Simulation summary

Y6Rh5Pd (Cmmm) by PET-OMat-S (machine-learned potential) → heat of formation -0.85 eV/atom
CaRuPb$_2$O$_6$ (#14) by DFT-PBEsol (remark: doubtful) → heat of formation -1.54 eV/atom
HfCu$_2$In (#225) by DFT-r2SCAN → heat of formation -0.21 eV/atom
ordered Mg$_{0.2}$Hg$_{0.8}$Te (#160) by AM05 (remark: doubtful: it includes the strain energy of another functional's geometry) → heat of formation -0.31 eV/atom
Mn$_2$FePtPd$_8$ (#8) by DFT-HSE06 (remark: doubtful: it includes the strain energy of another functional's geometry) → heat of formation -0.48 eV/atom
KLiHgF6 (P312) by DFT-HSE06 (remark: doubtful: it includes the strain energy of another functional's geometry) → heat of formation -1.69 eV/atom
RhAl2Cu2 (P4/m) by PET-MAD-S 1.6 (machine-learned potential) (remark: doubtful: it relaxed to a cell whose proportions differ from the given one's by over 8%) → heat of formation -0.48 eV/atom
ZrNbCN (#156) by DFT-HSE06 → heat of formation -1.01 eV/atom
ZrMn$_6$AlInSn$_4$ (#187) by DFT-PBEsol → heat of formation -0.15 eV/atom
Sn3TiTe8 (R-3m) by rev-vdW-DF2 → heat of formation -0.23 eV/atom
KMgZn3Bi3 (R3m) by DFT-HSE06 (remark: doubtful: it includes the strain energy of another functional's geometry) → heat of formation -0.18 eV/atom
Ag$_2$InSe$_2$S (#9) by r²SCAN+D3(BJ)-ATM (remark: doubtful: it includes the strain energy of another functional's geometry) → heat of formation -0.34 eV/atom